compound	space group	system	theory	density of states within about 0.4 eV of the Fermi level [states/eV per atom]
AgCu3	P4/mmm	neutral vacancy on the Cu sublattice (V_Cu) (next to 4 Ag and 8 Cu), supercell of 32 atoms	DFT-LDA	0.287
TiRh7	Fm-3m	Mg-for-Ti substitution (Mg_Ti), on 1 of 4 sublattice sites	DFT (PBEsol)	0.990
Mg4La5Ag	P4/mmm	neutral interstitial Ag (Ag_i), supercell of 40 atoms	r2SCAN meta-GGA	0.949
MoNbAs3	C2/m	-	HSE06 hybrid DFT	0.344